Calculated properties

[r²SCAN-D4//ωB97X-D3(BJ)] gas-phase dissociative electron attachment e⁻ + AlMe2Cl → AlMe2⁻ + Cl (remark: not checked against measurements): thermochemical threshold energy at 0 K = 4.48 eV
[harmonic transition-state theory on RPBE//rev-vdW-DF2] step Ni(CH3C(O)CHC(CH2)O)* → Ni* + CH3C(O)CHC(CH2)O* on the (111) face of NiSi, Ni/Si-terminated: log10 of the forward rate constant in s⁻¹ (200 °C) = 4.2, log10 of the forward rate constant in s⁻¹ (300 °C) = 5.7, log10 of the forward rate constant in s⁻¹ (400 °C) = 6.7, log10 of the backward rate constant in s⁻¹ (300 °C, per site at unit coverages) = 4.7